Simulation summary

a-InGaZnO4 (cooling rate 270 K/ps), O vacancy holding one H (charge 0; as H on metal; the missing O was bonded to 1 In, 1 Ga and 2 Zn; nearest metals Ga at 1.9 Å, Zn at 2.4 Å, Zn at 2.5 Å, In at 2.9 Å and Ga at 3.4 Å) | HSE06 (remark: not checked against measurements; a learned potential made the glass) | energy of charge state q minus the mean energy of states q−1 and q+1 (q is never stable when positive) 0.45 eV